First-principles data

DFT-PBEsol predicts that Sr₄ZnCdBi₄ (Cm, #8) (biaxially strained by +2.4% in the (001) plane) has an E_strain of 6.601 meV/atom and an average in-plane normal stress (+ tensile, − compressive) of 1.355 GPa. DFT-PBEsol gives monoclinic WO3 (P21/c) (+3% uniaxial strain along [010]) (remark: doubtful: the cells may differ in a second way, such as a distortion that only some of them made, so their differences needn't come from the stated change) an E_strain of 0.960 meV/atom and a stress along the uniaxial loading direction (positive for tension) of 1.559 GPa. SevenNet-l3i5 (machine-learned potential) gives Sn₃InO (Pm3̄m, #221) (biaxially strained by -1% in the (001) plane) an E_strain of 0.489 meV/atom and an average in-plane normal stress (+ tensile, − compressive) of -0.355 GPa. DFT-PBEsol gives RbLiCd₃O₄ (Cm, #8) (-0.5% axial strain in the [010] direction) an E_strain of 0.085 meV/atom and a stress along the uniaxial loading direction (positive for tension) of -0.350 GPa. PBEsol0+SOC gives Hg₄SSeTe₂ (I4̄2m, #121) (+2.4% axial strain in the [110] direction) an E_strain of 2.793 meV/atom and a stress along the uniaxial loading direction (positive for tension) of 1.204 GPa. PET-OMat-S+D3(BJ) (machine-learned potential) predicts that In₂GaN₃ (P3̄m1, #164) (biaxially strained by -2% in the (0001) plane) has an E_strain of 12.69 meV/atom and an average in-plane normal stress (+ tensile, − compressive) of -8.967 GPa. MACE-MPA-0 (machine-learned potential) predicts that Nb₄B₂SnTe (P6̄m2, #187) (+2.4% axial strain in the [112̄0] direction) has an E_strain of 4.933 meV/atom and a stress along the uniaxial loading direction (positive for tension) of 3.878 GPa. r2SCAN+D3(BJ) predicts that Bi2Sb2S3Te3 (R-3m) (+6.75% shear strain between [1-100] and [0001]) has an E_strain of 9.005 meV/atom and a shearing stress (τ) of 1.497 GPa.